Simulation summary

compound, symmetry, case, theory, remark, result
ScRbTe2, R-3m, -, DFT (r2SCAN), -, "max. principal κL (300 K, BTE, r2SCAN) 2.87 W/m-K"
ZnMgS2, P-4m2, -, DFT (r2SCAN), -, "max. principal κL (300 K, BTE, r2SCAN) 18.92 W/m-K"
ZnIn2SnP4, I-4, temperature: 300, r2SCAN+rVV10, -, "max. principal κL (300 K, BTE, r2SCAN) 41.53 W/m-K; average lattice thermal conductivity κL at 300 K without isotope scattering (Boltzmann transport equation, r2SCAN) 43.37 W/m-K; 4-phonon to total scattering rate ratio for heat-carrying modes (phonon BTE, r2SCAN, 300 K) 22.1 %; MFP below which phonons contribute 50% of κ_lat at 300 K (r²SCAN, BTE) 528.5 nm; r2SCAN-BTE κl ∥ a at 300 K 41.53 W/m-K; lattice contribution to the thermal conductivity along b at 300 K (Boltzmann transport, r2SCAN meta-GGA) 41.53 W/m-K"
Ca2BiO6As, Cmc21, -, r2SCAN+rVV10, -, "max. principal κL (300 K, BTE, r2SCAN) 2.87 W/m-K"
BaNb2O3(PO4)2, R-3c, -, DFT (r2SCAN), -, "max. principal κL (300 K, BTE, r2SCAN) 1.70 W/m-K"
Ca3Al2O6 (C3A), R3c, temperature: 300, DFT (r2SCAN), -, "max. principal κL (300 K, BTE, r2SCAN) 1.62 W/m-K; average lattice thermal conductivity κL at 300 K without isotope scattering (Boltzmann transport equation, r2SCAN) 1.55 W/m-K; 4-phonon to total scattering rate ratio for heat-carrying modes (phonon BTE, r2SCAN, 300 K) 20.4 %; MFP below which phonons contribute 50% of κ_lat at 300 K (r²SCAN, BTE) 7.9 nm; r2SCAN-BTE κl ∥ a at 300 K 1.51 W/m-K; lattice contribution to the thermal conductivity along b at 300 K (Boltzmann transport, r2SCAN meta-GGA) 1.51 W/m-K"
ScLu3O6, R-3, -, DFT (r2SCAN), -, "max. principal κL (300 K, BTE, r2SCAN) 13.59 W/m-K"
Cu2SiTe3, Cc, -, DFT (r2SCAN), -, "max. principal κL (300 K, BTE, r2SCAN) 6.49 W/m-K; average lattice thermal conductivity κL at 300 K without isotope scattering (Boltzmann transport equation, r2SCAN) 6.35 W/m-K; 4-phonon to total scattering rate ratio for heat-carrying modes (phonon BTE, r2SCAN, 300 K) 11.9 %; MFP below which phonons contribute 50% of κ_lat at 300 K (r²SCAN, BTE) 123.4 nm; r2SCAN-BTE κl ∥ a at 300 K 6.45 W/m-K; lattice contribution to the thermal conductivity along b at 300 K (Boltzmann transport, r2SCAN meta-GGA) 6.12 W/m-K"
InZnPSe, R3m, -, DFT (r2SCAN), -, "max. principal κL (300 K, BTE, r2SCAN) 15.50 W/m-K"
MgGeAs2, I-42d, -, DFT (r2SCAN), -, "max. principal κL (300 K, BTE, r2SCAN) 17.16 W/m-K"
ZnMg3Te4, I-42m, temperature: 300, DFT (r2SCAN), -, "max. principal κL (300 K, BTE, r2SCAN) 12.15 W/m-K; average lattice thermal conductivity κL at 300 K without isotope scattering (Boltzmann transport equation, r2SCAN) 12.50 W/m-K; 4-phonon to total scattering rate ratio for heat-carrying modes (phonon BTE, r2SCAN, 300 K) 17.5 %; MFP below which phonons contribute 50% of κ_lat at 300 K (r²SCAN, BTE) 235.8 nm; r2SCAN-BTE κl ∥ a at 300 K 12.15 W/m-K; lattice contribution to the thermal conductivity along b at 300 K (Boltzmann transport, r2SCAN meta-GGA) 12.15 W/m-K"
Zn4TeS3, Pmn21, -, r2SCAN+rVV10, -, "max. principal κL (300 K, BTE, r2SCAN) 17.49 W/m-K"
Al2Cu2Te3Se, C2, -, r2SCAN+rVV10, -, "max. principal κL (300 K, BTE, r2SCAN) 8.72 W/m-K"
PbS2 (lead disulfide), Fd-3m, -, DFT (r2SCAN), -, "max. principal κL (300 K, BTE, r2SCAN) 2.93 W/m-K"
SnMnO4, I41md, temperature: 300, DFT (r2SCAN), without scattering by spins, "max. principal κL (300 K, BTE, r2SCAN) 24.67 W/m-K; average lattice thermal conductivity κL at 300 K without isotope scattering (Boltzmann transport equation, r2SCAN) 19.69 W/m-K; r2SCAN-BTE κl ∥ a at 300 K 16.55 W/m-K; lattice contribution to the thermal conductivity along b at 300 K (Boltzmann transport, r2SCAN meta-GGA) 16.55 W/m-K; c-axis lattice thermal conductivity at 300 K from the Boltzmann transport equation with r2SCAN 24.67 W/m-K"
MgTi2O10P2, P21/c, -, DFT (r2SCAN), -, "max. principal κL (300 K, BTE, r2SCAN) 6.58 W/m-K"